Calculated properties

W3ZrGeSi4 in Cm by SCAN -> electronic density of states near the Fermi level (within about 0.4 eV) 0.181 states/eV per atom
La2Pt3AuSn2Si2 in C2 by PBEsol -> electronic density of states near the Fermi level (within about 0.4 eV) 0.484 states/eV per atom
Ba2CoMnO5 in P4/mmm by WC (remark: doubtful) -> electronic density of states near the Fermi level (within about 0.4 eV) 0.488 states/eV per atom, spin polarisation in the vicinity of the Fermi level -57.36 %
ordered Ta0.5Nb0.5C in P4/mmm, neutral missing Ta atom, 32-atom cell by PBE -> electronic density of states near the Fermi level (within about 0.4 eV) 0.320 states/eV per atom
ZnSiAs2 (zinc silicon arsenide) in R3m by PBE -> electronic density of states near the Fermi level (within about 0.4 eV) 0.171 states/eV per atom
L12 Pd3Au in Pm-3m by PBEsol (remark: doubtful) -> electronic density of states near the Fermi level (within about 0.4 eV) 1.183 states/eV per atom
Ta4CN in P-3m1 by r2SCAN -> electronic density of states near the Fermi level (within about 0.4 eV) 0.345 states/eV per atom
LiZn in P4/mmm, neutral missing Li atom, 32-atom cell by PBE -> electronic density of states near the Fermi level (within about 0.4 eV) 0.314 states/eV per atom
Ga2NAs in R3m by MS2 -> electronic density of states near the Fermi level (within about 0.4 eV) 0.177 states/eV per atom
RhCuAl4 in I422, Al-site Sn, 1 in 16 by PBE -> electronic density of states near the Fermi level (within about 0.4 eV) 0.424 states/eV per atom
CeNi2GaP in Fmm2 by r2SCAN+rVV10+SOC -> electronic density of states near the Fermi level (within about 0.4 eV) 1.332 states/eV per atom
ordered Sn0.5Ge0.5 in P63mc by LDA -> electronic density of states near the Fermi level (within about 0.4 eV) 0.084 states/eV per atom